{"formula": "H_i near the Al2O3/InP(001) interface with In termination", "case": "1.7 Å into the InP from interface 2, the lower cation-terminated (001) face of InP against Al2O3, bonded to 1 P at charge +1, bonded to 1 P at charge -1", "xc": "TASK", "remark": "one site in one model; its depth differs with its charge; the same calculation in HSE06 missed its lab check", "E(+1/-1) − E_V, with E_V of InP [eV]": 1.31}